Computed values

formula  space group  method  remark  energy of mixing ΔE$_{mix}$ (reference states: AlB$_{3}$PAs$_{3}$ and AlB$_{3}$PSb$_{3}$, both in space group Pm) [meV atom⁻¹]
AlB3PSb2As  Pm  HSE06  doubtful: it includes the strain energy of another functional's geometry  -59.45